Calculated properties

- C on O's site with added H near the interface of amorphous Al2O3 on β-Ga2O3(-201), 3.4 Å into the β-Ga2O3 from interface 1: r²SCAN (remark: one site in one model; not checked against measurements) binding energy (positive if bound) relative to interstitial H 4.3 Å into the β-Ga2O3 (Fermi level at the CBM of β-Ga2O3) 2.67 eV